According to PBEsol on HSE06 geometries, the Hf vacancy in hafnon (hafnium orthosilicate) (charge +1, spin 1/2, about C1 symmetry, nucleus: Hf with 8 O at 2.11 to 2.29 Å, 4.22 Å from the atom with the most spin) (remark: the state is in doubt) has a net spin within the atom's Voronoi cell of 0.000 electrons.